Calculated properties

formula & symmetry & case & method & computed bandgap energy [eV] & observed \\
\hline
cubic BaTiO$_3$ & Pm-3m, #221 & - & HISS & 4.0 & band gap = 3.41 eV (thermal gap from high-temperature equilibrium conductivity (above 600 C), conductivity minimum vs PO2) \\
YBr$_3$ & R-3, #148 & - & DFT (LDA) & 3.5 & - \\
ordered Hf$_{0.25}$Zr$_{0.75}$Si$_2$ & Cm, #8 & Imm2 order & HSE12 & 0.0 & - \\
In$_2$ZrCl$_6$ & R-3, #148 & - & HLE17 & 2.7 & - \\
Ag4AlGa3Se8 & C2 & - & N12-SX & 1.6 & - \\
RaSb2O6 & P-31m & - & DFT-r2SCAN & 3.5 & - \\
LaGa$_6$Al & P4/mmm, #123 & +2% uniaxial strain along [110] & DFT-r2SCAN & 0.0 & - \\
ordered Cs$_2$AgP$_{0.5}$As$_{0.5}$ & Amm2, #38 & -1.6% biaxial strain in the (100) plane & MS2 & 1.2 & - \\
ZnSnGePAs & P1, #1 & - & DFT-r2SCAN & 0.2 & - \\
MgPbSn$_2$Se$_4$ & P2/m, #10 & - & DFT-r2SCAN & 0.0 & - \\
Ni$_3$HgAl$_2$ & P4/mmm, #123 & - & DFT (LDA) & 0.0 & - \\
CaPtO3 & Cmcm & +2.25% shear strain between [100] and [010] & HSE12 & 3.6 & - \\
Co$_2$FeAl & Fm-3m, #225 & +2.4% biaxial strain in the (110) plane & DFT-HSE06 & 0.0 & - \\
MgLaNi & C2/m, #12 & at 2 GPa & BEEF-vdW & 0.0 & - \\
GaBN$_2$ & P3m1, #156 & +2% biaxial strain in the (0001) plane, other dimensions held & DFT (LDA) & 3.4 & - \\
C$_2$H$_4$O$_2$SSe & Pc, #7 & - & HISS & 5.0 & - \\
Rb$_2$O & Pnma, #62 & - & DFT-HSE06 & 3.3 & - \\
ordered Cu$_2$Cd$_{0.5}$Hg$_{0.5}$SnSe$_2$Te$_2$ & Amm2, #38 & - & DFT-HSE06 & 0.3 & - \\
CuInSi$_2$O$_6$ & R3, #146 & - & evGW0@r2SCAN & 2.3 & - \\
MgAg2SiSSe3 & Cm & - & WC & 0.7 & - \\
AgRu2Al3In & Amm2 & +1.2% biaxial strain in the (001) plane & DFT-HSE06 & 0.0 & - \\
ScSe$_3$ & Cmcm, #63 & +2.4% uniaxial strain along [010] & rev-vdW-DF2 & 0.0 & - \\
Ag$_6$AsPS$_6$ & R3, #146 & at 0.5 GPa & HSE06@PBE & 1.9 & - \\
NaBaZnBi & F-43m & on the lattice of NaBaHgBi & DFT-HSE06 & 0.9 & - \\
Rb$_2$AgCoCl$_6$ & P-3m1, #164 & - & DFT-HSE06 & 2.4 & - \\
M'-type GdTaO$_4$ & - & - & DFT-PBEsol & 3.5 & - \\
Cs$_3$Cu$_2$I & P4/mmm, #123 & - & WC & 0.0 & - \\
Co2PtNi & Pmma & at 2 GPa & DFT-PBEsol & 0.0 & - \\
Ba$_2$CoZnSe$_6$ & Fm-3m, #225 & - & SOGGA11 & 0.0 & - \\
Rh & Fm-3m & +2.4% uniaxial strain along [111] & DFT-PBEsol & 0.0 & unstrained Rh (Fm-3m): band gap = 0 eV (a metal, no gap) \\
Ag$_2$Cu$_2$TiS$_4$ & I-42m, #121 & - & DFT-PBEsol & 1.5 & - \\
CsK2Ag3C6 & C2/m & - & DFT-HSE06 & 3.6 & - \\